First-principles data

[r2SCAN+rVV10] I-4 Ni3P(110) on Fm-3m BaS(100) (remark: this method failed a lab check: work of separation): work of separation per unit area = 0.953 J m⁻²
[r2SCAN+rVV10] orthorhombic Mo2C(101) on top of trigonal HfTe2(0001): work of separation per unit area = 1.55 J m⁻², shortest nearest-neighbor distance across the interface = 2.66 Å, interfacial contact potential = -0.808 eV